Calculated properties

Si(NH2)2–NH linkage (Si–N) in the cyclic silicon nitride cluster Si(NH2)2NH(SiH2NH)3 cleaved by water in aqueous solution, 3 further explicit waters, in pure water, associative path by LC-ωPBE-D3(BJ)/SMD//B3LYP-D4 (remark: this method missed its lab check; in ωB97M-V/SMD it lies below a neighboring minimum, so is no barrier from that side) => Gibbs free energy of TS3 (H transfer) relative to the separated reactants at 25 °C 31.9 kJ/mol